r²SCAN+rVV10 shifted to the HSE06 gap predicts that Cs4CmO4 [C2/m] has a refractive index extrapolated to infinite wavelength of 2.01, an ion-clamped dielectric constant of 4.05, a RI at 589 nm of 2.06, a Δn(λ → ∞) of 0.300, an optical birefringence at 589 nm of 0.382 and an absorption threshold for vertical transitions at α = 1 μm⁻¹ of 1.98 eV.

r²SCAN+rVV10 shifted to the HSE06 gap gives C11H8Cl2N2OS [P-1] a refractive index extrapolated to infinite wavelength of 1.82, an ion-clamped dielectric constant of 3.31, a RI at 589 nm of 1.87, a Δn(λ → ∞) of 0.323, an optical birefringence at 589 nm of 0.358 and an Abbe's number of 23.

r²SCAN shifted to the HSE06 gap predicts that CaAl2Si2O7(OH)2·H2O [Pna21] has a refractive index extrapolated to infinite wavelength of 1.64, an ion-clamped dielectric constant of 2.70, a RI at 589 nm of 1.66, a Δn(λ → ∞) of 0.026, an optical birefringence at 589 nm of 0.027 and an Abbe's number of 83. Measurements on CaAl2Si2O7(OH)2(H2O) (lawsonite, Cmcm) find a size of the birefringence of 0.02 (single crystal, average value for the natural mineral).

r²SCAN+rVV10 shifted to the HSE06 gap predicts that Bi2Sr2Ba2O [I4/mmm] has a refractive index extrapolated to infinite wavelength of 2.92, an ion-clamped dielectric constant of 8.50, a RI at 589 nm of 3.40, a Δn(λ → ∞) of 0.191, an optical birefringence at 589 nm of 0.054 and an absorption threshold for vertical transitions at α = 1 μm⁻¹ of 0.99 eV.

r²SCAN shifted to the HSE06 gap predicts that Cs4SrMg3F12 [R-3m] has a refractive index extrapolated to infinite wavelength of 1.48, an ion-clamped dielectric constant of 2.18, a RI at 589 nm of 1.49, a Δn(λ → ∞) of 0.003, an optical birefringence at 589 nm of 0.003 and an Abbe's number of 95.

r²SCAN+rVV10 shifted to the HSE06 gap gives SbF3 [R-3] a refractive index extrapolated to infinite wavelength of 1.55, an ion-clamped dielectric constant of 2.41, a RI at 589 nm of 1.57, a Δn(λ → ∞) of 0.057, an optical birefringence at 589 nm of 0.062 and an Abbe's number of 38. As measured, SbF3 (Ama2) has a refractive index of 1.574 (at 589 nm, least principal value).

r²SCAN+U shifted to the HSE06 gap gives LaMnSbO6 [P312] a refractive index extrapolated to infinite wavelength of 2.05, an ion-clamped dielectric constant of 4.20, a RI at 589 nm of 2.11, a Δn(λ → ∞) of 0.068, an optical birefringence at 589 nm of 0.080 and an Abbe's number of 24.

r²SCAN shifted to the HSE06 gap gives DyLiO2 [P21/c] a refractive index extrapolated to infinite wavelength of 1.82, an ion-clamped dielectric constant of 3.32, a RI at 589 nm of 1.85, a Δn(λ → ∞) of 0.023, an optical birefringence at 589 nm of 0.026 and an Abbe's number of 44.

r²SCAN+rVV10 shifted to the HSE06 gap predicts that C20H24N4O8 [P-1] has a refractive index extrapolated to infinite wavelength of 1.73, an ion-clamped dielectric constant of 3.01, a RI at 589 nm of 1.78, a Δn(λ → ∞) of 0.371, an optical birefringence at 589 nm of 0.427 and an Abbe's number of 19.

r²SCAN+rVV10 shifted to the HSE06 gap predicts that C11H14Cl2O [P21] has a refractive index extrapolated to infinite wavelength of 1.68, an ion-clamped dielectric constant of 2.81, a RI at 589 nm of 1.70, a Δn(λ → ∞) of 0.122, an optical birefringence at 589 nm of 0.135 and an Abbe's number of 39.

r²SCAN+U shifted to the HSE06 gap gives MgFeP2O7 [P-1] a refractive index extrapolated to infinite wavelength of 1.67, an ion-clamped dielectric constant of 2.80, a RI at 589 nm of 1.69, a Δn(λ → ∞) of 0.035, an optical birefringence at 589 nm of 0.038 and an Abbe's number of 66.

r²SCAN+U shifted to the HSE06 gap predicts that K2NaUCl6 [P21/c] has a refractive index extrapolated to infinite wavelength of 1.67, an ion-clamped dielectric constant of 2.78, a RI at 589 nm of 1.70, a Δn(λ → ∞) of 0.005, an optical birefringence at 589 nm of 0.005 and an Abbe's number of 21.

r²SCAN shifted to the HSE06 gap gives KNa(BH4)2 [R-3m] a refractive index extrapolated to infinite wavelength of 1.55, an ion-clamped dielectric constant of 2.39, a RI at 589 nm of 1.56, a Δn(λ → ∞) of 0.009, an optical birefringence at 589 nm of 0.010 and an Abbe's number of 49.

r²SCAN shifted to the HSE06 gap predicts that InBiSrBaO6 [P42/nnm] has a refractive index extrapolated to infinite wavelength of 2.16, an ion-clamped dielectric constant of 4.69, a RI at 589 nm of 2.40, a Δn(λ → ∞) of 0.001, an optical birefringence at 589 nm of 0.006 and an absorption threshold for vertical transitions at α = 1 μm⁻¹ of 2.21 eV.

r²SCAN shifted to the HSE06 gap predicts that Cs2Pu3O8(TeO3)2 [P-1] has a refractive index extrapolated to infinite wavelength of 1.91, an ion-clamped dielectric constant of 3.65, a RI at 589 nm of 1.98, a Δn(λ → ∞) of 0.121, an optical birefringence at 589 nm of 0.151 and an Abbe's number of 13.

r²SCAN+rVV10 shifted to the HSE06 gap gives Pu2H2IBr3 [P3m1] a refractive index extrapolated to infinite wavelength of 2.07, an ion-clamped dielectric constant of 4.27, a RI at 589 nm of 2.13, a Δn(λ → ∞) of 0.094, an optical birefringence at 589 nm of 0.139 and an Abbe's number of 19.